Calculated properties

According to r²SCAN, Ti2SnO6 (P-31m) has a lattice contribution to the thermal conductivity along a at 300 K (Boltzmann transport, r2SCAN functional) of 7.98 W/(m K), a b-axis κ$_l$ at T = 300 K obtained by solving the BTE with the r²SCAN functional of 7.98 W/(m K), a c-axis κ$_{lat}$ at 300 K from first-principles Boltzmann transport (r²SCAN) of 7.73 W/(m K), a Λ at κ$_{cum}$/κ$_L$ = 0.5 (r2SCAN phonon BTE, 300 K) of 85.8 nm, an isotropic average of the lattice thermal conductivity tensor at 300 K without isotopic disorder (phonon Boltzmann equation, r2SCAN meta-GGA) of 7.95 W/(m K) and a r2SCAN BTE 4ph share of heat-carrying phonon scattering at T = 300 K of 13.7 %.

According to r²SCAN, AlZnSbTe (R3m) has a lattice contribution to the thermal conductivity along a at 300 K (Boltzmann transport, r2SCAN functional) of 16.11 W/(m K), a b-axis κ$_l$ at T = 300 K obtained by solving the BTE with the r²SCAN functional of 16.11 W/(m K), a c-axis κ$_{lat}$ at 300 K from first-principles Boltzmann transport (r²SCAN) of 14.38 W/(m K), a Λ at κ$_{cum}$/κ$_L$ = 0.5 (r2SCAN phonon BTE, 300 K) of 90.8 nm, an isotropic average of the lattice thermal conductivity tensor at 300 K without isotopic disorder (phonon Boltzmann equation, r2SCAN meta-GGA) of 16.15 W/(m K) and a r2SCAN BTE 4ph share of heat-carrying phonon scattering at T = 300 K of 15.1 %.